Computed values

With HSE06 hybrid DFT, we obtain for the (0001) surface plane of LiTaO2 (space group P6_3/mmc, #194) (top layer a half layer of Li, then O, from the bulk band edges) (remark: The ionisation energy lies outside the usual range, so it may be wrong) an electron affinity of -1.4 eV.
Calculations on the (1 1 1) surface plane of Cu2CdSiSeS3 (space group Cm, #8) (top layer S, then Si, from the bulk band edges) with HSE06 hybrid DFT yield an electron affinity of 3.9 eV.
Calculations on the (11-1) surface of Rb2C6O4Br2·2H2O (space group P21/c) (ending in Br (out of BrH) over half a plane of Rb2O2, H (out of BrH) and OH, from the bulk band edges) with r2SCAN+rVV10 yield an electron affinity of 3.5 eV.
Calculations on the (110) surface of AgCd2AlTe4 (space group I-42m) (ending in Te over 2 Cd, from the bulk band edges) with r2SCAN+rVV10 yield an electron affinity of 4.1 eV.
Calculations on the (3 1 0) surface plane of K2AuSb (space group Cmcm, #63) (top layer a half layer of K, then Sb, a half layer of K and 2 Au, from the bulk band edges) with r2SCAN+rVV10 yield an electron affinity of 1.0 eV.
Calculations on the (1 0 0) surface plane of RuMo2S4 (space group P-1, #2) (top layer S, then MoS, from the bulk band edges) with HSE06 hybrid DFT yield an electron affinity of 4.4 eV.
Calculations on the (31-1) surface of Co2(OH)3Cl (space group C2/m) (ending in Co2O4H4 over OHCl, from the bulk band edges) with r2SCAN+U yield an electron affinity of 2.4 eV.
Calculations on the (1 0 0) surface plane of Th3P4-type Zr3N4 (top layer a half layer of Zr, then 2 N, from the bulk band edges) with r2SCAN meta-GGA yield an electron affinity of 2.4 eV.
With r2SCAN meta-GGA, we obtain for the (2 0 -1) surface plane of Ag2Al2TeS3 (space group C2, #5) (top layer Ag, then S, from the bulk band edges) an electron affinity of 3.8 eV.
With r2SCAN meta-GGA, we obtain for the (0 0 1) surface plane of BaAg2SiS4 (space group I222, #23) (top layer Ag, then 2 S, from the bulk band edges) an electron affinity of 3.4 eV.
Calculations on the (010) surface of HgCdSe2 (space group Pmn21) (ending in half a plane of HgSe over HgSe, from the bulk band edges) with HSE06 hybrid DFT yield an electron affinity of 5.3 eV.
Calculations on the (0 0 1) surface plane of γ-Cu2V2O7 (top layer Cu, then O, from the bulk band edges) with HSE06 hybrid DFT yield an electron affinity of 4.4 eV.
Calculations on the (3 1 2) surface plane of Ta4Rh5Sb5 (space group I-4, #82) (top layer Sb (out of RhSb), then Ta2Rh3Sb (out of Ta4Rh4Sb4) and RhSb, from the bulk band edges) with r2SCAN meta-GGA yield an electron affinity of 3.6 eV.
Calculations on the (2 1 0) surface plane of rock-salt BaTe (space group Fm-3m, #225) (top layer a half layer of BaTe, then BaTe, from the bulk band edges) with HSE06 hybrid DFT yield an electron affinity of 2.5 eV. Experiment gives BaTe (cubic, Fm-3m) an electron affinity of 1.43 eV (298 K).
With HSE06 hybrid DFT, we obtain for the (1 0 0) surface plane of Bi2Cu2O2TeS (space group P4mm, #99) (top layer BiCuOS, then BiCuOTe, from the bulk band edges) an electron affinity of 3.7 eV.
With HSE06 hybrid DFT, we obtain for the (1 0 0) surface plane of SrCu2S2 (space group Pnma, #62) (top layer a half layer of Sr, then S, from the bulk band edges) an electron affinity of 1.9 eV.